At the WC level, AlCa<sub>2</sub>NbO<sub>6</sub> in Fm-3m shows a calculated energy band gap of 3.08 eV.

According to HSE, CoInS<sub>2</sub> in R-3m (remark: doubtful: it includes the strain energy of another functional's geometry) has an enthalpy of formation of -0.41 eV atom⁻¹.